Calculated properties

HSE06 predicts that ordered Mg₀.₅Zn₀.₅S in #156 (periodic 1/1 multilayer) has a density of 2.992 g/cm³, a mean distance to the nearest neighbour of 2.376 Å, a lattice constant a of 3.926 Å, a lattice constant c of 6.392 Å, a mean distance from Zn to its 4 nearest neighbours of 2.378 Å and a mean distance from Mg to its 4 nearest neighbours of 2.427 Å.
r2SCAN predicts that ZrMoMgC in #186 has a density of 5.618 g/cm³, a mean distance to the nearest neighbour of 2.385 Å, a lattice constant a of 3.171 Å, a lattice constant c of 15.17 Å and a mean distance from Zr to its 3 nearest neighbours of 2.259 Å.
r2SCAN gives PdPtSi in #123 (periodic 2/2 multilayer) a density of 11.83 g/cm³, a mean distance to the nearest neighbour of 2.459 Å, a lattice constant a of 3.951 Å, a lattice constant c of 11.85 Å, a mean distance from Pt to its 10 nearest neighbours of 2.700 Å and a mean distance from Pd to its 10 nearest neighbours of 2.696 Å.
In the lab, VO2 (P42/mnm) shows a density of 4.65 g/cm³ (tetragonal, theoretical density) and a = 4.555, c = 2.851 Å (rutile, metallic phase, above 340 K). r2SCAN gives rutile VO2 in P42/mnm a density of 4.722 g/cm³, a mean distance to the nearest neighbour of 1.910 Å, a lattice constant a of 4.540 Å, a lattice constant c of 2.830 Å and a mean distance from V to its 6 nearest neighbours of 1.916 Å.
r2SCAN predicts that Nb₂NiPtGe₂ in #14 (periodic 2/2 multilayer) has a density of 10.72 g/cm³, a mean distance to the nearest neighbour of 2.472 Å, a lattice constant a of 7.659 Å, a lattice constant b of 7.391 Å, a lattice constant c of 6.402 Å and a β of the conventional cell of 90.12 °.
r2SCAN predicts that Cu₄TiGeSe₃S₃ in #8 (periodic 1/1 multilayer) has a density of 4.926 g/cm³, a mean distance to the nearest neighbour of 2.292 Å, a lattice constant a of 6.719 Å, a lattice constant b of 11.36 Å, a lattice constant c of 6.592 Å and a β of the conventional cell of 108.4 °.
r2SCAN predicts that TaMoC₂ in #187 (periodic 2/2 multilayer) has a density of 11.42 g/cm³, a mean distance to the nearest neighbour of 2.211 Å, a lattice constant a of 2.977 Å, a lattice constant c of 11.40 Å, a mean distance from Mo to its 6 nearest neighbours of 2.203 Å and a mean distance from Ta to its 6 nearest neighbours of 2.264 Å.
r2SCAN gives TiVB2 in P21/m (4 + 4 superlattice) a density of 5.101 g/cm³, a mean distance to the nearest neighbour of 2.034 Å, a lattice constant a of 5.875 Å, a lattice constant b of 3.002 Å, a lattice constant c of 8.891 Å and a β of the conventional cell of 90.09 °.
r2SCAN predicts that CaMnO₂ in #47 (periodic 3/3 multilayer) has a density of 4.261 g/cm³, a mean distance to the nearest neighbour of 2.264 Å, a lattice constant a of 3.256 Å, a lattice constant b of 4.685 Å, a lattice constant c of 9.733 Å and a mean distance from Ca to its 6 nearest neighbours of 2.356 Å.
r2SCAN predicts that CdHgSe2 in P-4m2 (1 + 1 superlattice) has a density of 6.674 g/cm³, a mean distance to the nearest neighbour of 2.664 Å, a lattice constant a of 4.366 Å, a lattice constant c of 6.147 Å, a mean distance from Cd to its 4 nearest neighbours of 2.659 Å and a mean distance from Hg to its 4 nearest neighbours of 2.681 Å.
r2SCAN predicts that Ag₂AuIn in #156 has a density of 11.65 g/cm³, a mean distance to the nearest neighbour of 2.907 Å, a lattice constant a of 3.033 Å, a lattice constant c of 9.436 Å and a mean distance from In to its 12 nearest neighbours of 3.010 Å.
r2SCAN predicts that ordered Sc₀.₅In₀.₅N in #25 (periodic 3/3 multilayer) has a density of 5.170 g/cm³, a mean distance to the nearest neighbour of 2.124 Å, a lattice constant a of 3.505 Å, a lattice constant b of 10.44 Å, a lattice constant c of 4.943 Å and a mean distance from In to its 4 nearest neighbours of 2.166 Å.